Computed values

DFT-r2SCAN predicts that B at the Si position (BSi) in zircon-type hafnium silicate (net magnetization 1 μB (q = 0), 0 μB (q = -1)) has a generalized coordinate change ΔQ, charge states 0/-1 of 2.08 amu^½ Å and a maximum atomic displacement between charge states 0 and -1 of 0.06 Å.
HISS gives Si_C near the 4H-SiC(0001)/Al₂O₃ interface (5.8 Å into the 4H-SiC from interface 2, the C face, (000-1), of 4H-SiC against Al2O3, at a site bonded to 4 Si, Fermi level at the VBM of 4H-SiC, against Si and graphite) (remark: one site in one model; not checked against measurements) a formation energy (q = +2) of 3.75 eV, a formation energy (q = +1) of 3.55 eV and a formation energy (q = 0) of 4.01 eV.
DFT-HSE06 predicts that an N vacancy with added H near the Si₃N₄/Si(001) interface (within non-crystalline Si₃N₄, 2.1 Å from interface no. 1) (remark: one site in one model; a lower state of another sort isn't counted; not checked against measurements) has an Eb(H) at constant q = +1 (vs. free H atom, Eb > 0 means bound) of 2.10 eV.
DFT-HSE06 predicts that As at the Ga position (AsGa) in 3C-gallium phosphide (ground-state structure at each charge state q) (remark: not checked against measurements) has a change in defect formation energy at -1.5% volumetric strain under hydrostatic deformation, charge state 0 of 73 meV, a change in defect formation energy at +1.5% volumetric strain under hydrostatic deformation, charge state 0 of -72 meV, a formation enthalpy change of the defect in charge state 0 with -2% equibiaxial strain in the (001) plane of 86 meV, a formation enthalpy change of the defect in charge state 0 with +2% equibiaxial strain in the (001) plane of -131 meV, a ΔEf (q = 0) at -1% strain under uniaxial stress along [110] of 14 meV and a ΔEf (q = 0) at +1% strain under uniaxial stress along [110] of -44 meV.
r2SCAN+rVV10 gives a top Zn atom (originally bonded to 4 Cl) carrying 2 OH (the surface has 2 Cl fewer) on δ-ZnCl2(100) (1.82 nm² cell) (remark: a state may be metastable) a q_Bader(Zn) of 1.30 e, a net Bader charge of all ligands of -1.29 e, an outward displacement of the Zn atom of -0.29 Å, a minimum bond length of the Zn atom to the surface of 2.32 Å and a number of remaining Zn–surface bonds of 2.
HSE06 on r2SCAN+rVV10 geometries gives Pca2₁ ZrO₂ with 6.25% Sn on the cation sites ((111) film, εxx = εyy = +2%, single SQS cell (Zr₃₀Sn₂O₆₄)) (remark: not checked against measurements) a calculated band gap (counting any defect levels) of 5.4 eV.
LAK on r2SCAN geometries predicts that molybdenum-doped Zn₂SnO₄ (P₄₁₂₂) (Mo on 6.25% of Sn sites, 7.7 × 10²⁰ Mo atoms per cm³) (regularly spaced neutral dopants, constrained to the pristine r2SCAN cell, no SO coupling) (remark: not checked against measurements; other states lie between the host-like edges) has a calculated doping-induced change in the separation of the host-like conduction and valence band edges of 0.079 eV.
DFT-r2SCAN gives (N₂)_i in amorphous In–Ga–Zn–O (In:Ga:Zn = 2:1:2) (void-adjacent site where it sits as molecular N₂ in charge state 0, neither N bonded to a metal, EF at the CBM, relative to N₂ gas) (remark: a learned potential made the glass; not checked against measurements; without dispersion; one site in one model; includes a lasting rearrangement of the glass) a defect formation energy, q = 0 of 1.11 eV.
optB86b-vdW gives a parallel bilayer of Sb2Te3 in AbCaB AbCaB stacking (sites labeled bottom to top, uppercase for anions and lowercase for cations) (remark: not checked against measurements) a rigid-layer shear mode frequency of 10.1 cm⁻¹ and an interlayer breathing mode of rigid layers of 21.1 cm⁻¹.
PBE0-D3(BJ)/SMD//B3LYP-D4 gives acid-mediated hydrolysis of the silicon–fluorine bond by aqueous H₃O⁺ on a halogen-etched silicon surface modeled as a Si(SiH₃)₃–F cluster (with 6 extra water molecules treated explicitly, 1 mol L⁻¹ etchant, direct pathway involving no adduct) (remark: this method missed its lab check; probably too high, as the hydronium must stay beside the bond) a ΔG of the reactant complex vs. separated reactants (25 °C) of 37.9 kJ/mol, a relative Gibbs energy of the TS at 25 °C (Si-O formation, Si-F cleavage and 2 H transfers, separated reactants = 0) of 62.2 kJ/mol and a relative Gibbs energy of the post-reaction complex (25 °C, separated reactants as zero) of 36.6 kJ/mol.
HISS predicts that N on O's site in amorphous Ga-Zn oxide (Ga:Zn = 1:2) (at an O site originally bonded to Ga at 1.86 Å, Ga at 1.88 Å, Zn at 1.96 Å) (remark: a learned potential made the glass; not checked against measurements, and a related check on crystals missed; a single hole may be bound too weakly; one site in one model) has a U_eff of 0.72 eV.
DFT-PBEsol gives Ta substituting for Cu at the Σ5 (310)[001] symmetric tilt grain boundary in θ-CuAl2 (solute coverage 1.1 atoms/nm²) (remark: not checked against measurements; may include another fault beside the boundary; a lower, rearranged form isn't counted) a lowest segregation energy relative to the same kind of site in bulk CuAl₂ (negative if bound) of -0.39 eV.
r2SCAN+rVV10 on r2SCAN geometries predicts that one impact of a neutral 25 eV Ne atom on amorphous SiO₂ with a free OH surface concentration of 1.4 × 10¹⁴ cm⁻² (0 K slab, normal-incidence trajectory whose line lies 0.34 Å from O 0.6 Å under the top and 1.46 Å from Si 1.2 Å under the top, taken at the projectile's force maximum) (remark: not checked against measurements; one trajectory, not a mean; a learned potential made the glass) has a system potential energy measured from that of the unperturbed target and the free projectile of 11.49 eV.
ωB97X-D3(BJ) predicts that TaH(CH₃O)₄ + H₂ → TaH₂(CH₃O)₃ + CH₃OH (gas-phase protonolysis) has an entropy of activation at 298 K with respect to the free reactants (singlet channel, 1 bar standard state) of -123.0 J/(mol K) and a ΔE_ZPE (singlet TS minus separated reactants) of 13.9 kJ/mol.
HSE06-D3(BJ)//r2SCAN+rVV10 gives the ligand transfer F* + AlCl(CH3)2 → Cl* + AlF(CH3)2, which hands Cl to a top Al atom (originally bonded to 5 F; already with 1 Cl in place of as many F) on five-coordinate site of α-AlF₃(01-12) (A = 1.92 nm² per surface cell) (remark: not checked against measurements) an energy of the most stable bound configuration located relative to reactants at infinite separation of -2.62 eV.
r2SCAN on r2SCAN+rVV10 geometries predicts that a nonpolar o-phase (Pbcn) HfO₂ (111) film with 5 layers of metal ions and vacuum on both sides (hkl in the 4.9 × 5.7 × 5.2 Å cell setting, 1 HF/48 Å² adsorbed on each face) (remark: not checked against measurements; it may have no barrier to the lower form; only metastable) has a surface energy σ (mean of both faces, relative to the crystal and free HF at 0 K) of 0.6 J/m2 and a total energy referenced to the bulk monoclinic (P21/c) crystal and isolated HF molecules at T = 0 K of 278.2 meV per cation.
RPBE//r2SCAN+rVV10 predicts that F-terminated Si(111) (one F per top Si atom) with 5.2 F per nm² additionally adsorbed (A = 1.15 nm² per surface cell) (remark: a rebuilt layer, which a real surface needn't reach; r2SCAN+rVV10 missed its lab check on level shifts) has a vacuum potential energy step change from the unmodified surface, relative to the deep-slab potential of -0.23 eV.
PBE0-D3(BJ)//ωB97X-D3(BJ) predicts that the gas-phase ligand exchange SnH3(CH3) + SiH4 → SnH4 + SiH3CH3 (remark: not checked against measurements) has an enthalpy barrier at 298 K with respect to the free reactants on the singlet potential energy surface of 254.7 kJ/mol.
PBEsol on r2SCAN geometries gives Co on Hf's site in HfB2 (space group P6/mmm) (remark: not checked against measurements; may not be converged with the cell's size) a dissolution energy of Co with elemental bulk Co and Hf as reference states of 4.73 eV.
DFT-HSE06 gives N_O point defect close to the interface of amorphous Al₂O₃ on amorphous In₃GaZn₂O₈ (6.9 Å deep in the a-In₃GaZn₂O₈ layer measured from interface 1, bonded to 1 Ga, 1 In and 2 Zn) (remark: one site in one model; the glass itself may hold the carrier; includes a wider rearrangement of the stack; not converged with the cell's size; this method missed its lab check; includes rebonding) an offset ΔQ of the potential energy minima in the configuration coordinate diagram, +3/-1 of 34.1 amu^½ Å.
r2SCAN+rVV10//rev-vdW-DF2 gives Hf(cyclo[C(CH2)CHCHCHCH]) adsorbed on Hf/N-terminated HfN(100) (remark: the same calculation in rev-vdW-DF2 missed its lab check) an energy of formation from Hf(s), CH₄(g) and H₂(g) of 6.21 eV.
DFT-HSE06 gives Ag on Zn's site next to Na on Zn's site in wurtzite ZnO (space group P63mc) (charge -1, spin 1/2, about Cs symmetry, nucleus: Ag with 4 O at 2.02 to 2.26 Å, part of the defect and with the most spin) (remark: transition-metal guests' couplings missed their lab check; sensitive to the k-mesh; rough, as it's sensitive to the k-mesh; the orbital term is left out, and may be large) a smallest-magnitude principal value of the ¹⁰⁷Ag hyperfine tensor of -37.2 MHz, an intermediate-magnitude principal value of the ¹⁰⁷Ag hyperfine tensor of 46.1 MHz, a largest-magnitude principal value of the ¹⁰⁷Ag hyperfine tensor of 54.3 MHz and a core-polarization contribution to the ¹⁰⁷Ag Fermi-contact hyperfine term of 15.2 MHz.
DFT-r2SCAN gives a freestanding 1.09 nm (112) film of niobium phosphide (space group I4₁md) (10-atomic-layer slab with inequivalent surfaces, ordered Cl overlayer adsorbed on the Nb-terminated top at a coverage of 3.4 atoms nm⁻², current in the [11-1] direction at 300 K) (remark: not checked against measurements; magnetic here, unlike the bulk, perhaps spuriously; functionals differ widely on its moments) a ballistic conductance per unit width at E − EF = -0.2 eV of 2.01 G₀/nm, a ballistic conductance per unit width at E − EF = -0.1 eV of 2.36 G₀/nm, a ballistic conductance per unit width at E − EF = +0.1 eV of 2.02 G₀/nm and a ballistic conductance per unit width at E − EF = +0.2 eV of 2.64 G₀/nm.
r2SCAN+rVV10 on rev-vdW-DF2 geometries predicts that an ordered monolayer of the thiol C4H10S (R-SH → RS* + H*, R = butyl, H* on a surface anion) on pristine AlN(10-10) (coverage 4.32 molecules nm⁻², 2 per surface cell) (remark: not checked against measurements) has an energy change per molecule on reaction of the gas with the uncoated surface (negative if energy is released) of -3.38 eV.
HSE06+D3(BJ)//r2SCAN+rVV10 gives Nb_6 cluster on uncovered β-Si₃N₄(0001) (most stable cluster geometry obtained, surface reaction not included) (remark: the same calculation in r2SCAN+rVV10 missed its lab check; an atom lies within the surface; the surface is metastable, as it has a lower form) a binding energy per atom relative to free atoms (positive = bound) of 6.52 eV and a fragmentation energy into adsorbed clusters of 4 and 2 atoms of -1.91 eV.
TASK predicts that nitrogen substituting for oxygen together with added hydrogen near the amorphous Al₂O₃/amorphous InGaZnO₄ interface (within non-crystalline InGaZnO₄, 0.2 Å from interface no. 1) (remark: one site in one model; shallow levels aren't counted; the passivant doesn't stay bonded at the defect; includes a wider rearrangement of the stack; a more oxidized form may be more stable; its depth differs with its charge) has a stable charge state at the VBM of amorphous InGaZnO₄ of 6 e and an equilibrium charge state at EF = EC in a-InGaZnO₄ of 0.00 e.
r2SCAN+rVV10 gives a loss peak (mostly the O-H stretch of OH bonded to Ga) in the infrared difference spectrum (after less before, reacting groups only, field normal to the surface, 20 cm-1 line width) of the step O-H* + MoO2Cl2 → O-MoO2Cl* + HCl on amorphous InGaZnO₄ with 6.9 OH/nm² (A_cell = 1.2 nm²) (remark: not checked against measurements; one small patch, and a learned potential made the glass; the product may have lower forms) a loss of infrared intensity per cell, expressed as that of a single line of equal height of 7.9 km/mol.
HSE06-D3(BJ)//r2SCAN+rVV10 gives the etch step (*C)2SiF2 + HF(g) + H2O(g) → (*C)SiF3 + *CH + H2O(g) (HF breaking the Si-C back bond, with H2O as the proton's relay; once the site has reacted with 1 HF) on 4H-SiC(0001) surface with each topmost Si atom terminated by one H atom (0.98 nm² slab model) (remark: not checked against measurements; on the hexagonally stacked one of this polytype's two terraces) an overall reaction energy at the best site identified (reactants and products both separated) of -0.77 eV.
DD-PBE0 on HSE06 geometries gives Zr on La's site next to interstitial O in hexagonal La2O3 (space group P-3m1) (charge +2, spin 1/2, about C1 symmetry, nucleus: O with 1 Zr at 2.10 Å, 1 O at 2.41 Å and 3 La at 2.52 to 2.57 Å, 2.41 Å from the atom with the most spin) a ¹⁷O isotropic hyperfine coupling constant of -20.6 MHz, an anisotropic ¹⁷O hyperfine coupling constant b (A∥ = a + 2b) of -20.5 MHz, an e²qQ/h for ¹⁷O of -1.31 MHz and a spin-up minus spin-down electron count in the atom's Voronoi cell of 0.123 electrons.
r2SCAN+rVV10 predicts that the band of the skeletal bend at C bonded to two C and three Ru (mixed with the Ru-C stretch of CH bonded to two C and Ru; bend of CH bonded to two C and Ru; one mode per cell) at the reacting site after the step C5H5* → C5H4* + H* (earlier: Cp is adsorbed alone) on bare (0001)-oriented Ru (A_cell = 1.0 nm²) (remark: the product may have lower forms) has a proportion of the band due to the named motion of 34 %.
DFT-HSE06 predicts that oxygen vacancy (V_O) close to the interface between amorphous Y₂O₃ and amorphous SiO₂ (at a depth of 3.0 Å in amorphous SiO₂ from interface 1, 2-fold coordinated by Si) (remark: one site in one model; a metastable level; a nearby site is lower; a lower state of another sort isn't counted; includes a wider rearrangement of the stack; not converged with the cell's size; this method missed its lab check) has a Fermi level above the amorphous Y₂O₃ VBM at which charge states +2 and +1 have equal formation energy of 3.20 eV, a CTL (+2/+1) depth below the a-Y₂O₃ CBM of 1.95 eV, a Fermi level above the amorphous SiO₂ VBM at which charge states +2 and +1 have equal formation energy of 4.62 eV and a CTL (+2/+1) depth below the a-SiO₂ CBM of 2.85 eV.
rev-vdW-DF2 gives a single Pd adatom on TiN(111), with a full layer of NH in the places of the next N (remark: the same calculation in r2SCAN+rVV10 missed its lab check on barriers; an idealized termination) a lowest hopping diffusion barrier of 0.073 eV.